Simulation summary

Compound & Space group & System & Theory & Remark & Result \\
\hline
gallium(III) arsenide & F4̄3m & in uniaxial strain normal to (100), lateral lattice held & RPBE & - & Cauchy stress at 1.2% tensile strain 1.09 GPa; Cauchy stress at 3% tensile strain 2.66 GPa; Cauchy stress at 6% tensile strain 5.09 GPa; Cauchy stress at 9% tensile strain 7.29 GPa; Cauchy stress at 12% tensile strain 9.22 GPa; Cauchy stress at 15% tensile strain 10.9 GPa \\
α-quartz silicon dioxide & P3₂21 & defect pair of substitutional Al on the Si site and substitutional S on the O site, charge -1, atom: Al with 3 O at 1.71 to 1.73 Å and 1 S at 2.21 Å, part of the defect & r²SCAN ΔSCF & such values missed their lab check, which had only other elements & Al 2p BE shift referenced to the aluminum-on-silicon defect with charge -1 0.09 eV; Al 2p initial-state CLS vs. Al_Si (q = -1) 0.41 eV; final-state contribution to the Al 2p core-level shift relative to Al on the Si site in charge state -1 -0.32 eV \\
one Mg atom on substrate-free monolayer 1H-TaS₂ with an isolated O_S point defect in the top S sublayer & - & - & r²SCAN+rVV10 on rev-vdW-DF2 geometries & not checked against measurements; noisy, as this method makes the sheet falsely magnetic & E_b(top→bottom) through the sheet, referenced to the landing site 3.81 eV; crossing barrier from the lower face to the upper face, with the landed adatom as initial state 3.51 eV \\
the gas-phase dissociative electron attachment e⁻ + GeMe(OMe)2 → Ge(OMe)2 + CH3⁻ & - & - & B2GP-PLYP-D3(BJ)//ωB97X-D3(BJ) & not checked against measurements & thermodynamic threshold (T = 0 K) 0.97 eV \\
t-phase Hf₀.₅Zr₀.₅O₂ (space group P42/nmc) with 6.25 cation% La and 6.25 cation% Ta & - & stress-free, one quasi-random Hf14Zr14La2Ta2O64 cell & DFT-PBEsol & not checked against measurements & direction-averaged optical permittivity 5.39 \\
gaseous GeCl2(OH2) & - & name: aquadichlorogermanium & binary-encounter-Bethe (BEB) theory on Hartree-Fock orbitals with an ωB97M-V threshold & not checked against measurements & total ionization cross section at an incident electron energy of 70 eV 11.8 Å²; total ionization cross section at an incident electron energy of 100 eV 11.3 Å²; total ionization cross section at an incident electron energy of 200 eV 8.76 Å²; total ionization cross section at an incident electron energy of 500 eV 5.05 Å²; total ionization cross section at an incident electron energy of 1000 eV 3.04 Å² \\
w-aluminum nitride & - & substitutional As on the N site, with the pure elements as reservoirs & r²SCAN with HSE06 band edges & not checked against measurements & formation energy ΔE_f with the Fermi level at the center of the bandgap 5.70 eV; stable charge state q at midgap E_F 0.00 e \\
product complex of the gas-phase ligand exchange HfCl4 + Al(N(CH3)2)3 → Hf(N(CH3)2)Cl3 + Al(N(CH3)2)2Cl & - & singlet & r²SCAN-D4//ωB97X-D3(BJ) & not checked against measurements & relative enthalpy at 298 K (vs. separated reactants) -183.9 kJ/mol \\